Simulation summary

Li5LuS4 (P-42m) by DFT-r2SCAN => energy of formation -1.62 eV per atom
Li2NbH7 (lithium niobium hydride) (Amm2, No. 38) by DFT-r2SCAN => energy of formation -0.25 eV per atom
LiBiS2 (lithium bismuth sulfide) (I41/amd, No. 141) by DFT-PBE => energy of formation -0.74 eV per atom
RbRa2SbBr2 (P-3m1) by r²SCAN+rVV10 => energy of formation -1.77 eV per atom
FeGa2Se4 (iron gallium selenide) (I-4, No. 82) by r²SCAN+rVV10 => energy of formation -0.59 eV per atom
BaCaMgTe3 (barium calcium magnesium telluride) (Cmcm, No. 63) by DFT-r2SCAN => energy of formation -1.67 eV per atom
Rb2LiCrF5 (rubidium lithium chromium fluoride) (I4/mmm, No. 139) by r²SCAN+U+rVV10 => energy of formation -2.95 eV per atom
Pr2RhGe2 (praseodymium rhodium germanide) (C2/m, No. 12) by DFT-PBE => energy of formation -0.84 eV per atom
Li4OsO6 (lithium osmium oxide) (C2/m, No. 12) by DFT-PBE => energy of formation -1.58 eV per atom
KF2 (potassium fluoride) (R-3m, No. 166) by r²SCAN+rVV10 => energy of formation -2.00 eV per atom
wolframite indium orthotantalate (P2/c, No. 13) by DFT-PBE => energy of formation -2.34 eV per atom
SrTiTeO6 (P312, No. 149) by DFT-HSE06 => energy of formation -2.32 eV per atom
CoO2H (cobalt(III) oxyhydroxide) (R-3m, No. 166) by DFT-HSE06 => energy of formation -1.24 eV per atom
NaScRhAs (sodium scandium rhodium arsenide) (F-43m, No. 216) by r²SCAN+rVV10 => energy of formation -0.63 eV per atom
BaGdCuSe3 (Cmcm) by r²SCAN+rVV10 => energy of formation -1.84 eV per atom
CaTiO3 (calcium titanium trioxide) (R-3, No. 148) by DFT-HSE06 => energy of formation -3.24 eV per atom [lab value: CaTiO3 (orthorhombic perovskite, Pnma): formation enthalpy -1660.6 kJ/mol (298 K)]
Cu2MnO3 (copper manganese oxide) (Cm, No. 8) by r²SCAN+U => energy of formation -1.25 eV per atom
Mn2FeO4 (C2/c) by DFT-r2SCAN => energy of formation -1.93 eV per atom
SrBiO2Cl (I41/amd, No. 141) by r²SCAN+rVV10 => energy of formation -2.30 eV per atom
K2CoO3 (potassium cobalt oxide) (Cmce, No. 64) by DFT-HSE06 => energy of formation -1.34 eV per atom
V2Rh3PtGe2 (vanadium rhodium platinum germanide) (P-4m2, No. 115) by DFT-PBE => energy of formation -0.45 eV per atom
Na2TiCl6 (sodium hexachlorotitanate(IV)) (R-3, No. 148) by r²SCAN+rVV10 => energy of formation -2.01 eV per atom
SrAlO(BO3) (P-6, No. 174) by DFT-r2SCAN => energy of formation -3.08 eV per atom
Cs2PtI4 (P4/mmm) by r²SCAN+rVV10 => energy of formation -1.07 eV per atom